Simulation summary

Crystal & Symmetry & Functional & Result \\
\hline
YPt2CuGa & I-4m2 & DFT (r2SCAN) & yttrium electric field gradient (Vzz) 9.68 ×10²¹ V/m²; yttrium electric field gradient (EFG) asymmetry parameter 0.00; copper electric field gradient (Vzz) -1.02 ×10²¹ V/m²; copper electric field gradient (EFG) asymmetry parameter 0.00; size of the Cu NMR quadrupolar coupling CQ 5.45 MHz; highest-frequency Cu NQR line 2.72 MHz \\
Li3AgCl4 & Pmn2_1 & DFT (r2SCAN) & silver electric field gradient (Vzz) 0.30 ×10²¹ V/m²; silver electric field gradient (EFG) asymmetry parameter 0.48 \\
Na2SrPaF8 & I-4m2 & DFT (r2SCAN) & strontium electric field gradient (Vzz) -1.38 ×10²¹ V/m²; strontium electric field gradient (EFG) asymmetry parameter 0.00; size of the Sr NMR quadrupolar coupling CQ 10.2 MHz; highest-frequency Sr NQR line 1.70 MHz; fluorine electric field gradient (Vzz) 2.66 ×10²¹ V/m²; fluorine electric field gradient (EFG) asymmetry parameter 0.28 \\
NaAgCdF4 & Imma & DFT (r2SCAN) & sodium electric field gradient (Vzz) 0.82 ×10²¹ V/m²; sodium electric field gradient (EFG) asymmetry parameter 0.40; size of the Na NMR quadrupolar coupling CQ 2.05 MHz; highest-frequency Na NQR line 1.05 MHz; silver electric field gradient (Vzz) -3.94 ×10²¹ V/m²; silver electric field gradient (EFG) asymmetry parameter 0.95 \\
Pt6InBi & P4/mmm & DFT (r2SCAN) & indium electric field gradient (Vzz) -0.61 ×10²¹ V/m²; indium electric field gradient (EFG) asymmetry parameter 0.00; size of the In NMR quadrupolar coupling CQ 11.3 MHz; highest-frequency In NQR line 1.88 MHz; bismuth electric field gradient (Vzz) 5.26 ×10²¹ V/m²; bismuth electric field gradient (EFG) asymmetry parameter 0.00 \\
Ba2MgH6 & P-3m1 & DFT (r2SCAN) & barium electric field gradient (Vzz) -4.18 ×10²¹ V/m²; barium electric field gradient (EFG) asymmetry parameter 0.00; size of the Ba NMR quadrupolar coupling CQ 23.8 MHz; highest-frequency Ba NQR line 11.9 MHz; magnesium electric field gradient (Vzz) 0.79 ×10²¹ V/m²; magnesium electric field gradient (EFG) asymmetry parameter 0.00 \\
Ba2MgZn4Al3 & P-4m2 & DFT (r2SCAN) & barium electric field gradient (Vzz) 3.56 ×10²¹ V/m²; barium electric field gradient (EFG) asymmetry parameter 0.53; size of the Ba NMR quadrupolar coupling CQ 20.3 MHz; highest-frequency Ba NQR line 10.6 MHz; magnesium electric field gradient (Vzz) 0.66 ×10²¹ V/m²; magnesium electric field gradient (EFG) asymmetry parameter 0.00 \\
SrBi4Fe5O15 & P1 & r2SCAN+U & strontium electric field gradient (Vzz) 5.87 ×10²¹ V/m²; strontium electric field gradient (EFG) asymmetry parameter 0.62; size of the Sr NMR quadrupolar coupling CQ 43.3 MHz; highest-frequency Sr NQR line 6.99 MHz \\